DFT results

- bare Ru(0001), surface Ru atom (bonded to H and 9 Ru, and to Si of the adsorbate; 0.1 Å above the adsorbate-free surface's top heavy atom) beside reacted SiHMe3 (split into C3H9Si (on Ru) and H (on Ru)), coverage 0.99 per nm²: r2SCAN+rVV10 (remark: other products may be lower) bonded Ru–H distance 1.85 Å, d<sub>min</sub>(Ru–Ru) 2.61 Å, Ru-Ru bond length (max) 2.73 Å, Ru–Si bond length to the adsorbate 2.42 Å
- gas-phase dissociation WO2(NMe2)2 → WO(NMe2)2 + O: r2SCAN-D4//ωB97X-D3(BJ) (remark: not checked against measurements) bond dissociation energy at 0 K 7.44 eV
- GaF3(01-12) at its fivefold site, reaction Ga(Me2amd)* + 2 F* → Ga vacancy + GaF2(Me2amd)(g) (Me2amd = N,N'-dimethylacetamidinate) at a top Ga atom (originally bonded to 5 F), 2.01 nm² cell: HSE06-D3(BJ)//r2SCAN+rVV10 (remark: not checked against measurements) energy to desorb the etch product 4.94 eV
- CH<sub>3</sub>-functionalized a-SiO<sub>2</sub> with 4.1 Si-CH<sub>3</sub> sites per nm², O atom (in a molecule with no bond to the surface; bonded to C; accepting an H bond from O) of intact adsorbed hexafluoroacetylacetone (enol), at a coverage of 0.69/nm²: r2SCAN+rVV10 (remark: one small patch, and a learned potential made the glass; at best metastable, as a reacted form is lower) bonded O–C distance 1.23 Å, H-to-acceptor distance in the hydrogen bond received from oxygen 1.69 Å, height above the topmost non-hydrogen atom of the adsorbate-free surface -1.6 Å
- β-Si3N4(0001) with 6.0 NH2 and 6.0 NH per nm², band of the Si-I stretch of I bonded to Si (mixed with the skeletal bend at SiH2 bonded to I and N; one mode per cell) at the reacting site after the step N-H* + SiH2I2 → N-SiH2I* + HI, 1.5 nm² cell: GGA-PBEsol (remark: not checked against measurements; the product may have lower forms; less sure, as it couples to atoms that were held) integrated IR absorption intensity per cell, polarised along the surface normal 7.6 km/mol
- Ce:Hf<sub>0.5</sub>Zr<sub>0.5</sub>O<sub>2</sub> in the antipolar Pbca phase, 3.12 cation% Ce, zero external stress, random alloy modelled by one Zr<sub>16</sub>Hf<sub>15</sub>CeO<sub>64</sub> SQS: GGA-PBEsol (remark: not checked against measurements) calculated bandgap energy (counting any defect levels) 2.2 eV
- MgO, gold-on-magnesium substitution (Au<sub>Mg</sub>), defect density 1e20 cm-3, +1 charge state, 2 unpaired spins, electron-phonon scattering not included: PBEsol (partly with r2SCAN force constants) + T-matrix and Boltzmann transport (remark: the same calculation in r2SCAN missed its lab check on dopants that give free carriers; the defect's scattering is probably a little low; leaves out scattering by the defect's spin or reorientation) average phonon-defect relaxation rate 1/τ at 2 THz, force-constant change only 0.14 ns⁻¹, average phonon-defect relaxation rate 1/τ at 3 THz, force-constant change only 0.71 ns⁻¹, average phonon-defect relaxation rate 1/τ at 4 THz, force-constant change only 2.2 ns⁻¹, average phonon-defect relaxation rate 1/τ at 6 THz, force-constant change only 9.9 ns⁻¹, average phonon-defect relaxation rate 1/τ at 8 THz, force-constant change only 47 ns⁻¹, average phonon-defect relaxation rate 1/τ at 12 THz, force-constant change only 150 ns⁻¹
- amorphous InGaZnO_x (In/Ga/Zn molar ratio 1/3/6), Zn atom (bonded to 4 O; 3.88 Å from the defect) at an O vacancy holding one H (charge -1; as H on metal; the missing O was bonded to 1 Ga and 3 Zn; nearest metals Zn at 1.4 Å, Zn at 1.4 Å, Zn at 1.6 Å, Zn at 3.4 Å and Zn at 3.4 Å): LAK on r2SCAN geometries (remark: such values missed their lab check; a learned potential made the glass; metals trap two of the electrons, and in HSE06 such forms are almost never as stable as charge +1) ⁶⁷Zn C_Q 19.3 MHz
- amorphous W<sub>4</sub>N with one added Ta atom, initially placed in the largest voids and relaxed, averaged over sites: r²SCAN (remark: a learned potential made the glass) Bader charge of Ta at its equilibrium site 1.28 e, Bader volume of Ta at rest 13.3 Å^3, magnetic moment of Ta at its equilibrium site 0.0 μB, equilibrium distance between Ta and the closest atom 2.21 Å
- gas-phase dissociative ionization e⁻ + SnMe2Br → SnMe2⁺ + Br + 2 e⁻: B2GP-PLYP-D3(BJ)//ωB97X-D3(BJ) (remark: not checked against measurements) thermodynamic energy threshold E<sub>thr</sub> at 0 K 10.10 eV
- gas-phase proton-transfer reaction Ir(CH<sub>2</sub>CHCH<sub>2</sub>)(CO)<sub>3</sub> + HCl → IrCl(CO)<sub>3</sub> + CH<sub>3</sub>CHCH<sub>2</sub>: PBE0-D3(BJ)//ωB97X-D3(BJ) (remark: the same calculation in ωB97M-V missed its lab check on activation energies; part of the path wasn't followed, so the barrier may be higher) ΔH‡ (298 K, singlet path, vs. separated reactants) 27.8 kJ/mol
- gadolinium-doped wurtzite AlN (33.3% of cation sites), (0001) film, biaxial strain ε = +1%, one quasi-random cation arrangement in an Al<sub>32</sub>Gd<sub>16</sub>N<sub>48</sub> cell: GGA-PBEsol (remark: the same calculation in r2SCAN+rVV10 missed its lab check) electromechanical coupling factor kt² 14.0 %
- gas-phase dissociative electron attachment e⁻ + Zr(OiPr) → Zr + OiPr⁻: B2GP-PLYP-D3(BJ)//ωB97X-D3(BJ) (remark: not checked against measurements; spin-contaminated; an atom's spin-orbit lowering may be too small) thermodynamic energy threshold E<sub>thr</sub> at 0 K 3.18 eV
- H<sub>2</sub>S on an otherwise clean Ni(111) surface, coverage 1.20 per nm², reacted: split into S (on Ni) and 2 × H (on Ni), 2 S-H bonds opened: vdW-DF2 (remark: the same calculation in r2SCAN+rVV10 missed its lab check; other products may be lower) reactive adsorption energy from the gas (negative if exothermic) -1.97 eV
- Mo3Al (space group Pm-3n), randomly placed Mo atoms on Al sites, 3.1 per 100 lattice sites, or 12% of the Al sites, atoms at rest, averaged over directions: LDA + Kubo-Greenwood on PBEsol geometries (remark: not checked against measurements) residual resistivity ρ<sub>0</sub> 87.3 μΩ-cm, ratio of residual resistivity ρ<sub>0</sub> to defect content 28 μΩ cm per % of sites
- Fe adatom on free-standing single-layer 1T-PtSe<sub>2</sub> with a V_Pt monovacancy: RPBE on r2SCAN+rVV10 geometries (remark: the same calculation in r2SCAN+rVV10 missed its lab check; may not be converged; the atom pulls one of the sheet's from its place; a much deeper state that heals the lattice may be missing) binding strength at the deepest site, measured from the isolated atom (positive if bound) 6.48 eV, ΔE<sub>min</sub> (ref. adatom on pristine sheet) -4.84 eV
- amorphous In-Ga-Zn oxide (In:Ga:Zn = 2:1:2), O atom (bonded to 1 In, 1 Ga and 1 Zn; 3.59 Å from the defect) at interstitial H (charge +1; as a hydroxyl; nearest metals In at 2.5 Å, In at 2.7 Å, In at 2.8 Å, Zn at 2.8 Å and In at 2.9 Å): LAK on r2SCAN geometries (remark: such values missed their lab check; a learned potential made the glass; includes a lasting rearrangement of the glass) oxygen-17 quadrupolar coupling C_Q 4.46 MHz
- Al(EtCp)I adsorbed on Al/Ir-terminated IrAl(110): rev-vdW-DF2 (remark: some starts fell apart, so it may be short-lived) d_Al–I of the adsorbed species 2.53 Å
- water attack on Si(OH)<sub>3</sub>-F with Si–F bond rupture in aqueous media, microsolvated by 3 additional waters, in pure water, associative channel: ωB97M-V/SMD//B3LYP-D4 (remark: this method missed its lab check) gas-phase electronic term ΔE‡_gas of the Gibbs energy of activation at 25 °C 13.1 kJ/mol, implicit solvation term in ΔG‡ (25 °C) 3.8 kJ/mol, ZPE contribution to ΔG‡ at 25 °C 11.1 kJ/mol, ΔH<sub>therm</sub> contribution to ΔG‡(25 °C) -5.2 kJ/mol, entropy term (-TΔS) of the free energy barrier at 25 °C 53.3 kJ/mol
- monoclinic HfO2 (space group P21/c), F on O's site next to a vacancy of O, on the O site with 4 Hf neighbours at a mean 2.20 Å and the O site with 3 Hf neighbours at a mean 2.08 Å, net spin 1 μB at charge +2 and 0 μB at charge +1, in a metastable form at charge +2: HISS (remark: the pair isn't bound at some charges; this method missed its lab check) charge-state transition level (+2/+1) referenced to the VBM 4.04 eV, charge-state transition level (+2/+1) under the CBM 2.53 eV
- the reaction Al(N(CH3)2)3* + ScCp2Cl* → Al(N(CH3)2)3Cl* + ScCp2* on Al/Sc-terminated Al3Sc(111): rev-vdW-DF2 Sc-Cl bond length in the transition state (breaking bond) 4.05 Å, Al···Cl distance in the TS geometry (bond making) 2.70 Å, ν‡ (magnitude of the imaginary frequency, fixed slab) 51 cm⁻¹, q<sub>ads</sub>(TS), net Bader charge -1.00 e, ZPE correction to E<sub>a</sub>,fwd 0.00 eV
- slab model of the orthorhombic Pca21 Hf<sub>0.5</sub>Zr<sub>0.5</sub>O<sub>2</sub> (111) surface (free-standing, 3 cation layers), adsorbate-free, polar along c, Hf and Zr ordered in alternate layers: r2SCAN+rVV10 (remark: not checked against measurements) layer-averaged bond length for cation layer 1 (layer 1 at the positive polar face) 2.104 Å, layer-averaged bond length for cation layer 2 (layer 1 at the positive polar face) 2.132 Å, layer-averaged bond length for cation layer 3 (layer 1 at the positive polar face) 2.115 Å
- gadolinium-doped wurtzite AlN (16.7% of cation sites), (0001) film, biaxial strain ε = +2%, one quasi-random cation arrangement in an Al<sub>40</sub>Gd<sub>8</sub>N<sub>48</sub> cell: r2SCAN+rVV10 density ρ 4.413 g/cm³, effective frequency of polar phonons polarised perpendicular to c 564 cm⁻¹, effective polar phonon frequency along c 498 cm⁻¹
- 3C-SiC (space group F-43m), interstitial P, in the lowest form on its migration path: GGA-PBEsol (remark: a rival form or path lies close; not checked against measurements) min eig(P<sub>ij</sub>), elastic dipole tensor, q = +1, E<sub>F</sub> − E<sub>VBM</sub> = 0 (positive for expansion) 26.7 eV, elastic dipole P<sub>mid</sub> (intermediate eigenvalue, positive for outward expansion of the crystal), charge +1, E<sub>F</sub> = VBM 29.2 eV, P<sub>1</sub> in the +1 charge state for E<sub>F</sub> = E<sub>v</sub> (elastic dipole principal values ordered P<sub>1</sub> ≥ P<sub>2</sub> ≥ P<sub>3</sub>, positive for dilatation of the crystal) 44.0 eV
- a-Ta<sub>2</sub>O<sub>5</sub>, reaction Ta-O + NH3 → Ta-NH2 + H-O of one molecule with one Ta-O bond, at one 1.92 Å bond picked for a low product, with the attacked Ta bonded to 5 O, and the leaving O to 2 Ta at an angle of 153° to the bond, with the molecule beside it, before it reacts: r2SCAN+rVV10 (remark: a learned potential made the glass) q<sub>Bader</sub>(attacked Ta) 3.00 e, net atomic charge of the leaving O from Bader analysis -1.16 e, partial charge (Bader) on the molecule's N -1.32 e, Bader charge on the transferred H atom 0.46 e
- gaseous SnMe(OH)3⁺, doublet, cation of: trihydroxo(methyl)tin: ωB97X-D3(BJ) zero point energy (ZPE) 2.016 eV
- isolated neutral Na–P diatomic system, Na → P (at rest), vs. E<sub>lab</sub>, classical scattering on the repulsive part of V(r), lowest state found: scalar-relativistic r2SCAN (remark: not checked against measurements) stopping cross section due to elastic nuclear collisions at 174 eV 204 eV Å², stopping cross section due to elastic nuclear collisions at 523 eV 343 eV Å², stopping cross section due to elastic nuclear collisions at 1742 eV 505 eV Å², stopping cross section due to elastic nuclear collisions at 5227 eV 598 eV Å²
- hexagonal La<sub>2</sub>O<sub>3</sub> (space group P-3m1, #164), rhodium-on-lanthanum substitution (Rh<sub>La</sub>): DD-RSH-CAM shortest Rh–O bond length, q = +1 1.86 Å, off-center distance of the Rh dopant, charge state +1 0.98 Å, shortest Rh–O bond length, q = 0 1.86 Å, off-center distance of the Rh dopant, charge state 0 1.05 Å, shortest Rh–O bond length, q = -1 1.96 Å, off-center distance of the Rh dopant, charge state -1 1.09 Å
- 6-cation-layer free-standing (100) slab of α-PbO<sub>2</sub>-structured SnO<sub>2</sub> (Pbcn), Miller indices referred to a 4.7 × 5.7 × 5.2 Å cell, 2 HF adsorbed per 30 Å² surface cell on each side: LDA on r2SCAN+rVV10 geometries (remark: not checked against measurements; sensitive to the arrangement of H) absolute value of the vacuum-level discontinuity across the film 0.00 eV
- HgIn (space group R-3m), r2SCAN structure: r²SCAN mean Fermi velocity v<sub>F</sub> 14.5 ×10⁵ m/s
- a free-standing (11-20) film of 2 cation layers cut from α (corundum, R-3c) Ga2O3, indexed on a 5.0 × 5.0 × 13.4 Å cell, bare: r2SCAN+rVV10 (remark: not checked against measurements; it may have no barrier to the lower form; only metastable) cation interlayer distance d_1,2, counted from the surface and averaged over the two sides of the slab 2.432 Å
- polar orthorhombic (Pca21) Hf0.5Zr0.5O2 with uncompensated vacancies on 6.25% of the O sites, stress-free, one quasi-random Hf16Zr16O60 cell, single domain, axis 1 the long one and 3 along the polarization as counted from fluorite: r²SCAN (remark: not checked against measurements) elastic stiffness constant C<sub>44</sub> 90 GPa, elastic stiffness constant C<sub>55</sub> 89 GPa, elastic stiffness constant C<sub>66</sub> 129 GPa